DFT results

[r²SCAN+rVV10] SrZn2O3 (Immm): E_form = -2.1 eV/atom
[r2SCAN] NbNi12Sb3 (Pmm2): E_form = -0.1 eV/atom